Simulation summary

Calculations on Hg2AsBr in R3m, rhombohedral with LDA yield a density of states within about 0.2 eV of the Fermi level of 0.150 states/eV per atom and a mean Fermi velocity of 3.250 10⁵ m/s.
With PBEsol, we obtain for Pb2HfNbO6 in P4mm, tetragonal a density of states within about 0.2 eV of the Fermi level of 0.446 states/eV per atom and an energy relative to the P4/mmm structure of 5.58 meV/atom.